Simulation summary

We ran RPBE-D3//r2SCAN+rVV10 on SnCl4 on clean α-Al2O3(0001) (molecular adsorption, coverage 0.73 nm⁻²) (remark: not checked against measurements; partly dissociated, with a bond stretched by over 18%; at best metastable, as a reacted form is lower in r2SCAN+rVV10) and found that its adsorption energy E_ads (negative = exothermic) is -2.21 eV.